alpha-Cr2O3, neutral Cr interstitial, 40-atom cell
functional: PW91
net spin moment of the cell: 0.025 μB
largest spin moment on one atom: 2.613 μB

L10 AuCu [P4/mmm, tetragonal], neutral Au vacancy, 32-atom cell, Au-rich
functional: DFT (PBE)
formation energy: 1.0 eV

Be1 Cd1 P4 Sn2 (100) surface [I-4, tetragonal], 14.2 Å film
functional: DFT (r2SCAN)
surface energy: 1.0 J/m²

GeSiO4 [C2221], N substituting for O (site 2 of 2), 6.25% N
functional: DFT (PBE)
lattice constant a: 7.207 Å
lattice constant b: 7.242 Å
lattice constant c: 7.092 Å
mean distance from the doped site to its 2 nearest neighbours: 1.781 Å
change in volume per atom: 0.795 %